Formula & Space group & Functional & Remark & Formation energy referenced to the Imm2 phases of InGa$_{4}$P$_{4}$Sb and InGa$_{4}$N$_{4}$Sb [meV/atom] \\
\hline
InGa4P3NSb & Cm & PET-OMat-S (machine-learned potential) & doubtful: the cell and its end members may not have kept one structure & 68.58 \\
Ga$_{4}$InN$_{3}$PSb & Cm & DFT (PBEsol) & doubtful: the cell and its end members may not have kept one structure & 83.22 \\